Calculated properties

Task: estimate the r2SCAN result for the (111) surface of Ti4Cu2O [Fd-3m].
Answer: E_ad (intact H₂, r2SCAN) -0.61 eV

Task: estimate the G₀W₀@HSE06 result for NbSeBr₃ [P2/c, #13] (start: HSE06).
Answer: minimum direct energy gap E_g from HSE06-based G₀W₀ 2.34 eV and G0W0 offset of the lowest direct gap above the band gap (HSE06 starting point) 0.12 eV

Task: estimate the the study of a defect (r2SCAN+rVV10, against HSE06's band edges) result for interstitial H (Hᵢ) in half-Heusler ScPtSb [F4̄3m, #216].
Answer: defect formation energy E_f (E_F at midgap, most favorable chemical potentials) 1.66 eV

Q: What does r2SCAN give for NdB₃O₆ [C2/c, #15]?
A: The formation energy is -3.0 eV/atom.

Q: What does r2SCAN give for ZnIn₂GeN₄ [Pmn2₁, #31]?
A: The G is 72.8 GPa and the Young's modulus E is 189 GPa.

Task: estimate the r2SCAN+rVV10 result for a neutral Se vacancy (V_{Se}) in Au₃Te₆Se₄ [P1̄, #2].
Answer: ΔM_tot per vacancy 0.00 Bohr magnetons

Task: estimate the r2SCAN result for the (110) surface of Ni2TiSn [Fm-3m] (no spin).
Answer: specific surface energy 1.6 J/m^2

Q: What does r2SCAN+rVV10 give for CaY₅Bi₆ [C2/m, #12]?
A: The magnetic moment is 0.0 μB/atom.

Task: estimate the HSE06 result for Ba₃Sn₂O₇ [I4/mmm, #139].
Answer: magnetic moment 0.0 μB/atom

Q: What does r2SCAN+rVV10, averaged at 300 K give for orthorhombic CaTiO₃?
A: The avg. m_h* is 3.00 m_e.

Task: estimate the r2SCAN result for Zr₂Ta₄Al₇ [R3̄m, #166].
Answer: mass per unit volume 8.25 g cm⁻³, energy relative to competing phases 23 meV/atom, cohesive energy (E_coh) 5.68 eV/atom and density of states at the Fermi level 0.59 per eV per atom

Q: What does derived from HSE06, and from the study of self-trapping (r2SCAN, with the carrier's self-interaction removed), with any spin-orbit correction give for Mg₃WN₄ [Pmn2₁, #31]?
A: The calculated conduction band minimum relative to the small hole polaron level, with any spin-orbit correction to E_g is 4.20 eV.

Q: What does r2SCAN give for Nb2WB2 [P4/mbm]?
A: The magnetic moment is 0.0 μB/atom.

Task: estimate the r2SCAN+rVV10 result for BaPd2Al3 [Cmcm].
Answer: G 45 GPa and Young's modulus E 115 GPa

Q: What does r2SCAN+rVV10 give for the (101̄) CdSnGeAsP surface [P1, #1] (remark: may be polar)?
A: The specific surface energy is 0.9 J/m^2.

Q: What does r2SCAN+rVV10 give for a neutral O vacancy (V_{O}) in Sr₃Ga₂O₆ [I4/mmm, #139]?
A: The ΔM_tot per vacancy is 0.00 Bohr magnetons.

Task: estimate the r2SCAN result for La₂AlN₃ [C2/c, #15].
Answer: formation energy -1.6 eV/atom

Task: estimate the r2SCAN result for the (201) TaPt₃ surface [P2₁/m, #11].
Answer: specific surface energy 2.2 J/m^2

Task: estimate the r2SCAN result for the (100) Th3P4-type La₃Te₄ surface.
Answer: specific surface energy 0.5 J/m^2

Task: estimate the r2SCAN result for NiAl₈Si₇O₂₈ [P1, #1] (remark: the magnetic order is undecided).
Answer: magnetic moment 0.1 μB/atom

Task: estimate the HSE06 result for AgGa₅S₈ [P4̄2m, #111].
Answer: magnetic moment 0.0 μB/atom

Task: estimate the r2SCAN result for tau-Hf₂Co₂₁B₆.
Answer: minimum site-exchange energy of two unlike atoms 0.34 eV

Q: What does RPBE give for the (110) surface of Hf3Sb [I-4]?
A: The DFT-RPBE adsorption energy E_ads of N is -2.35 eV.

Q: What does r2SCAN+rVV10 give for MgRhSn₄ [I4/mcm, #140]?
A: The mass per unit volume is 7.57 g cm⁻³, the energy relative to competing phases is 42 meV/atom, the cohesive energy (E_coh) is 3.83 eV/atom and the density of states at the Fermi level is 0.44 per eV per atom.